{"compound": "ZnMnSnS₄", "space_group": "Imma", "method": "r²SCAN", "distance between the nearest zinc and sulfur atoms [Å]": 2.31, "distance between the nearest tin and sulfur atoms [Å]": 2.52, "distance between the nearest manganese and sulfur atoms [Å]": 2.54}
{"compound": "Cr₂NiB₂", "space_group": "P4/mbm", "method": "r²SCAN", "first-neighbor distance r(B–B) [Å]": 1.76, "distance between the nearest nickel and boron atoms [Å]": 2.14, "distance between the nearest chromium and boron atoms [Å]": 2.23}
{"compound": "BaB4O6F2", "space_group": "Cc", "method": "r²SCAN", "distance between the nearest boron and oxygen atoms [Å]": 1.35, "distance between the nearest boron and fluorine atoms [Å]": 1.45, "distance between the nearest barium and fluorine atoms [Å]": 2.65}
{"compound": "K2BaCdP2", "space_group": "Pmc21", "method": "r2SCAN+rVV10", "distance between the nearest cadmium and phosphorus atoms [Å]": 2.73, "distance between the nearest potassium and phosphorus atoms [Å]": 3.11, "distance between the nearest barium and phosphorus atoms [Å]": 3.17}
{"compound": "BaCdNiF₆", "space_group": "P3̄1c", "method": "r2SCAN+U", "distance between the nearest nickel and fluorine atoms [Å]": 2.02, "distance between the nearest cadmium and fluorine atoms [Å]": 2.23, "distance between the nearest barium and fluorine atoms [Å]": 2.61}
{"compound": "Sr₃Pd₂Al₄", "space_group": "C2/m", "method": "r²SCAN", "distance between the nearest palladium and aluminum atoms [Å]": 2.50, "distance between the nearest strontium and palladium atoms [Å]": 3.24, "distance between the nearest strontium and aluminum atoms [Å]": 3.34}
{"compound": "Ba2Au3Zn4Bi", "space_group": "P-4m2", "method": "r²SCAN", "distance between the nearest gold and zinc atoms [Å]": 2.59, "distance between the nearest zinc and bismuth atoms [Å]": 2.83, "distance between the nearest barium and zinc atoms [Å]": 3.48}
{"compound": "CaWB4", "space_group": "P6/mmm", "method": "r²SCAN", "first-neighbor distance r(B–B) [Å]": 1.77, "distance between the nearest tungsten and boron atoms [Å]": 2.41, "distance between the nearest calcium and boron atoms [Å]": 2.71}
{"compound": "Gd2CdSe4", "space_group": "Fd-3m", "method": "r2SCAN+rVV10", "distance between the nearest cadmium and selenium atoms [Å]": 2.66, "distance between the nearest gadolinium and selenium atoms [Å]": 2.88}
{"compound": "KCeAuS₃", "space_group": "Cmcm", "method": "r2SCAN+rVV10", "distance between the nearest gold and sulfur atoms [Å]": 2.41, "distance between the nearest cerium and sulfur atoms [Å]": 2.75, "distance between the nearest potassium and sulfur atoms [Å]": 3.18}
{"compound": "cubic SrNiO₃", "method": "r2SCAN+U", "distance between the nearest nickel and oxygen atoms [Å]": 1.92, "distance between the nearest strontium and oxygen atoms [Å]": 2.71}
{"compound": "CsFeBr4", "space_group": "Pnma", "method": "r2SCAN+U+rVV10", "distance between the nearest iron and bromine atoms [Å]": 2.34, "distance between the nearest cesium and bromine atoms [Å]": 3.64}
{"compound": "Rb₃Cu₂PdF₉", "space_group": "C2", "method": "r2SCAN+U", "distance between the nearest copper and fluorine atoms [Å]": 1.89, "distance between the nearest palladium and fluorine atoms [Å]": 2.12, "distance between the nearest rubidium and fluorine atoms [Å]": 2.85}
{"compound": "Ca₃Pd₂Ga₂", "space_group": "Pbcm", "method": "r²SCAN", "distance between the nearest palladium and gallium atoms [Å]": 2.57, "distance between the nearest calcium and palladium atoms [Å]": 3.01, "distance between the nearest calcium and gallium atoms [Å]": 3.03}
{"compound": "ScCr₆Ge₆", "space_group": "Amm2", "method": "r²SCAN", "first-neighbor distance r(Cr–Cr) [Å]": 2.52, "distance between the nearest chromium and germanium atoms [Å]": 2.54, "first-neighbor distance r(Ge–Ge) [Å]": 2.61, "distance between the nearest scandium and germanium atoms [Å]": 2.82}
{"compound": "NdSb₂", "space_group": "Cmce", "method": "r2SCAN+rVV10", "first-neighbor distance r(Sb–Sb) [Å]": 2.82, "distance between the nearest neodymium and antimony atoms [Å]": 3.15}
{"compound": "BaRhIrZn", "space_group": "R3m", "method": "r²SCAN", "distance between the nearest rhodium and iridium atoms [Å]": 2.55, "distance between the nearest iridium and zinc atoms [Å]": 2.58, "distance between the nearest barium and rhodium atoms [Å]": 3.07}
{"compound": "Ca₄Mg₃", "space_group": "R3̄", "method": "r²SCAN", "distance between the nearest calcium and magnesium atoms [Å]": 3.43, "first-neighbor distance r(Ca–Ca) [Å]": 3.50}
{"compound": "CaFeO3", "space_group": "P-1", "method": "r2SCAN+U", "distance between the nearest iron and oxygen atoms [Å]": 1.82, "distance between the nearest calcium and oxygen atoms [Å]": 2.36}
{"compound": "SrSc₅Al₃", "space_group": "P6₃/mcm", "method": "r²SCAN", "distance between the nearest scandium and aluminum atoms [Å]": 2.77, "first-neighbor distance r(Sc–Sc) [Å]": 3.18, "first-neighbor distance r(Sr–Sr) [Å]": 3.18}
{"compound": "NiMnSe2", "space_group": "P4/mmm", "method": "r2SCAN+rVV10", "distance between the nearest manganese and selenium atoms [Å]": 2.61, "distance between the nearest nickel and selenium atoms [Å]": 2.61}
{"compound": "AgCrSnSe2S2", "space_group": "Imm2", "method": "r²SCAN", "distance between the nearest chromium and sulfur atoms [Å]": 2.45, "distance between the nearest silver and selenium atoms [Å]": 2.51, "distance between the nearest silver and sulfur atoms [Å]": 2.55, "distance between the nearest chromium and selenium atoms [Å]": 2.55, "distance between the nearest tin and sulfur atoms [Å]": 2.57}
{"compound": "PbPu₂O₆", "space_group": "C2/m", "method": "r²SCAN", "distance between the nearest plutonium and oxygen atoms [Å]": 1.89, "distance between the nearest lead and oxygen atoms [Å]": 2.53}
{"compound": "K₂LiPuCl₆", "space_group": "P2₁/c", "method": "r2SCAN+rVV10", "distance between the nearest lithium and chlorine atoms [Å]": 2.53, "distance between the nearest plutonium and chlorine atoms [Å]": 2.71, "distance between the nearest potassium and chlorine atoms [Å]": 3.12}
{"compound": "Rb₂U₂ZrS₆", "space_group": "C2/m", "method": "r2SCAN+rVV10", "distance between the nearest zirconium and sulfur atoms [Å]": 2.61, "distance between the nearest uranium and sulfur atoms [Å]": 2.78, "distance between the nearest rubidium and sulfur atoms [Å]": 3.29}
{"compound": "Cu9Ta16O48", "space_group": "Fmmm", "method": "r²SCAN", "distance between the nearest tantalum and oxygen atoms [Å]": 1.92, "distance between the nearest copper and oxygen atoms [Å]": 1.98}
{"compound": "TaAl", "space_group": "Cmcm", "method": "r²SCAN", "first-neighbor distance r(Al–Al) [Å]": 2.61, "distance between the nearest tantalum and aluminum atoms [Å]": 2.72}
{"compound": "Ba₃Te₂S", "space_group": "Immm", "method": "r2SCAN+rVV10", "distance between the nearest barium and sulfur atoms [Å]": 3.24, "distance between the nearest barium and tellurium atoms [Å]": 3.44}
{"compound": "KTlBeI₄", "space_group": "P2₁/m", "method": "r2SCAN+rVV10", "distance between the nearest beryllium and iodine atoms [Å]": 2.41, "distance between the nearest potassium and iodine atoms [Å]": 3.43, "distance between the nearest thallium and iodine atoms [Å]": 3.51}
{"compound": "ordered Hf₀.₂₅Ti₀.₇₅Mn₂", "space_group": "P3m1", "method": "r²SCAN", "first-neighbor distance r(Mn–Mn) [Å]": 2.43, "first-neighbor distance r(Ti–Ti) [Å]": 2.84, "distance between the nearest titanium and manganese atoms [Å]": 2.86, "distance between the nearest hafnium and manganese atoms [Å]": 2.92}
{"compound": "Ba₄As₂Te", "space_group": "I4₁/amd", "method": "r2SCAN+rVV10", "distance between the nearest barium and arsenic atoms [Å]": 3.17, "distance between the nearest barium and tellurium atoms [Å]": 3.47}
{"compound": "FrEuZnTe₃", "space_group": "Cmcm", "method": "r2SCAN+rVV10", "distance between the nearest zinc and tellurium atoms [Å]": 2.64, "distance between the nearest europium and tellurium atoms [Å]": 3.13, "distance between the nearest francium and tellurium atoms [Å]": 3.86}